## methylated amorphous SiO2 (a model of SiOCH), with 2.8 Si-CH3 and 1.4 OH per nm², reaction HCOOH → O2CH* + H* (by O-H scission, opening one of the surface's Si-O bonds), 1.45 nm² cell, gas at 10 Pa
transition-state theory on ωB97M-V//r2SCAN+rVV10 results
remark: r2SCAN+rVV10 missed its lab check on sticking probabilities; one patch of a glass that a learned potential made; the product can fall back, so it assumes a further step that takes 1 s; the slab may have a lower form; with estimated vibrations
common logarithm of the net per-site reaction rate in s⁻¹ at 150 °C, competition from other reactions ignored: -17.9
common logarithm of the net per-site reaction rate in s⁻¹ at 250 °C, competition from other reactions ignored: -17.2
common logarithm of the net per-site reaction rate in s⁻¹ at 350 °C, competition from other reactions ignored: -16.8
common logarithm of the net per-site reaction rate in s⁻¹ at 450 °C, competition from other reactions ignored: -16.4